Computed values

At the LAK on r2SCAN geometries level, an O atom (bonded to 2 Ga and 2 Zn; to 2 Ga and 1 Zn without the defect; 2.88 Å from the defect) at an O vacancy (charge 0; the missing O was bonded to 1 In, 1 Ga and 1 Zn; nearest metals In at 1.4 Å, Ga at 1.4 Å, Zn at 2.6 Å, Zn at 3.4 Å and Zn at 3.5 Å) in low-density a-InGaZnO4 model with ρ = 5.24 g·cm⁻³ (remark: such values missed their lab check; a learned potential made the glass) shows a C_Q(¹⁷O) of 3.42 MHz. According to r2SCAN with semicore states, an O atom (bonded to 2 In and 2 Zn at 2.00 to 2.29 Å) in non-crystalline In-Zn oxide of metal composition In:Zn = 1:3 (defect-free, quenched sample 3) (remark: such values missed their lab check; a learned potential made the glass) has a C_Q(¹⁷O) of 1.76 MHz. According to HSE06 on r2SCAN geometries, an O atom (bonded to 1 In, 1 Ga and 1 Zn at 1.82 to 2.08 Å) in amorphous In-Ga-Zn oxide (In:Ga:Zn = 3:2:1) (defect-free, quenched sample 1) (remark: such values missed their lab check; a learned potential made the glass) has a C_Q(¹⁷O) of 5.95 MHz. According to r2SCAN meta-GGA, an O atom (bonded to 4 In; 3.58 Å from the defect) at an O vacancy holding one H (charge -1; as H on metal; the missing O was bonded to 4 In; nearest metals In at 1.9 Å, In at 2.1 Å, In at 2.3 Å, In at 2.6 Å and Zn at 3.1 Å) in non-crystalline In-Zn oxide of metal composition In:Zn = 1:1 (remark: such values missed their lab check; a learned potential made the glass; it may ionize in a larger cell; metals trap two of the electrons, and in HSE06 such forms are almost never as stable as charge +1) has a C_Q(¹⁷O) of 3.25 MHz and an electric field gradient asymmetry parameter of 0.44. According to r2SCAN meta-GGA, an O atom (bonded to 2 In, 1 Ga and 1 Zn; 3.84 Å from the defect) at an O vacancy (charge 0; the missing O was bonded to 2 In and 1 Zn; nearest metals In at 2.0 Å, Zn at 2.1 Å, In at 2.6 Å, In at 2.7 Å and Ga at 3.4 Å) in amorphous In-Ga-Zn oxide (In:Ga:Zn = 3:1:1) (remark: such values missed their lab check; a learned potential made the glass; it may ionize in a larger cell) has a C_Q(¹⁷O) of -2.38 MHz and an electric field gradient asymmetry parameter of 0.57. According to HSE06 on r2SCAN geometries, an O atom (bonded to 2 In and 1 Zn; 3.62 Å from the defect) at interstitial H (charge +1; as a hydroxyl; nearest metals Ga at 2.4 Å, Zn at 2.4 Å, Zn at 2.6 Å, Ga at 3.2 Å and Zn at 3.4 Å) in amorphous 1:3:6 indium-gallium-zinc oxide (remark: such values missed their lab check; a learned potential made the glass) has a C_Q(¹⁷O) of 6.30 MHz. At the HSE06 on r2SCAN geometries level, an O atom (bonded to 2 In, 1 Ga and 1 Zn; 2.88 Å from the defect) at an O vacancy holding one H (charge +1; as H on metal; the missing O was bonded to 3 In; nearest metals In at 2.1 Å, In at 2.3 Å, In at 2.6 Å, In at 2.9 Å and In at 3.3 Å) in amorphous In-Ga-Zn oxide (In:Ga:Zn = 5:1:6) (remark: such values missed their lab check; a learned potential made the glass) shows a C_Q(¹⁷O) of -3.02 MHz. At the LAK on r2SCAN geometries level, an O atom (bonded to 3 In; 3.90 Å from the defect) at interstitial H (charge -1; as H on metal; nearest metals In at 1.7 Å, In at 2.0 Å, In at 3.0 Å, In at 3.1 Å and In at 3.1 Å) in In2O3 with an amorphous structure (remark: such values missed their lab check; a learned potential made the glass; usually not the lowest form at this charge; includes a lasting rearrangement of the glass) shows a C_Q(¹⁷O) of 4.65 MHz. According to LAK on r2SCAN geometries, an O atom (bonded to 4 In; 3.05 Å from the defect) at an O vacancy (charge +2; the missing O was bonded to 3 In; nearest metals In at 2.3 Å, In at 2.3 Å, In at 2.5 Å, In at 3.1 Å and In at 3.2 Å) in amorphous 10:1:1 indium-gallium-zinc oxide (remark: such values missed their lab check; a learned potential made the glass) has a C_Q(¹⁷O) of 2.98 MHz. At the HSE06 on r2SCAN geometries level, an O atom (bonded to 1 In, 1 Ga and 2 Zn; 3.91 Å from the defect) at an O vacancy (charge +2; the missing O was bonded to 2 In and 1 Zn; nearest metals Zn at 2.0 Å, In at 2.3 Å, In at 2.6 Å, Ga at 3.2 Å and Zn at 3.3 Å) in amorphous 3:1:2 indium-gallium-zinc oxide (remark: such values missed their lab check; a learned potential made the glass) shows a C_Q(¹⁷O) of 2.73 MHz. According to LAK on r2SCAN geometries, an O atom (bonded to 2 In and 1 Zn; 3.39 Å from the defect) at an O vacancy (charge +2; the missing O was bonded to 3 In; nearest metals In at 2.5 Å, In at 2.5 Å, In at 2.5 Å, In at 3.3 Å and Zn at 3.4 Å) in amorphous 2:1:2 indium-gallium-zinc oxide (remark: such values missed their lab check; a learned potential made the glass; includes a lasting rearrangement of the glass) has a C_Q(¹⁷O) of -2.92 MHz.